Computed values

DFT (r2SCAN) gives LiMnC (F-43m) a largest atomic moment of 3.11 μB, a magnetisation of 0.00 T, a size of the spin polarisation at Fermi level of 0.0 % and a lead of parallel spins over the best other order of -35 meV per magnetic atom. hybrid DFT (HSE06) gives Tl2SnF6 (Fm-3m) a calculated band gap of 5.73 eV. DFT (r2SCAN) gives GaZrS2 (P63/mmc) a formation energy of -1.14 eV/atom. DFT (r2SCAN) predicts that double perovskite Gd2MgIrO6 has a formation energy of -2.74 eV/atom.